Simulation summary

formula; symmetry; system; method; volume [Å^3/atom]
Hf2SSe5Zr; P3m1; biaxial ε_∥ = +1.6%, (0001) plane; vdW-DF-C09; 24.8